Formula, Space group, Functional, Result
rhombohedral LiIn₂GeSb, "R3m, rhombohedral", r²SCAN+rVV10, shear modulus 28 GPa; Young's modulus 71 GPa
rhombohedral Ta₃W₂B₁₂, "R3̄m, rhombohedral", "r²SCAN, harmonic", top of the phonon spectrum by r2SCAN 955 cm⁻¹; lowest phonon among the waves that double the cell (negative if imaginary) by r2SCAN 30 cm⁻¹; ratio of the lowest phonon gap's upper edge to its lower by r2SCAN (1 if there is no gap) 1.41